Computed values

Calculations on Au<sub>4</sub>C<sub>2</sub>N<sub>3</sub>F<sub>3</sub> (P-62m) with vdW-DF2 (remark: doubtful) yield an electronic DOS in a window of about ±0.4 eV centered on the Fermi energy of 0.569 states/eV per atom.